Computed values

PET-MAD-S 1.6 (machine-learned potential) run on YSc2AlN4 (space group Cm) finished: volume = 11.6 Å³/atom
DFT-PBE run on Al3As2P (space group I-4m2, No. 119) finished: volume = 22.6 Å³/atom
PET-OMAD-S+D3(BJ) (machine-learned potential) run on ordered Ga0.5Al0.5Sb (space group P-4m2, No. 115) finished: volume = 27.9 Å³/atom
CHGNet 0.3.0 (machine-learned potential) run on CGe (space group R-3m, No. 166) finished: volume = 12.8 Å³/atom